First-principles data

According to r²SCAN, Zn₆Sb (P4/mmm) has a field gradient Vzz (Sb) of 15.0 ×10²¹ V/m², a field gradient's asymmetry (Sb) of 0.00, a quadrupole coupling size (Sb) of 197 MHz and a highest NQR line (Sb) of 59.0 MHz.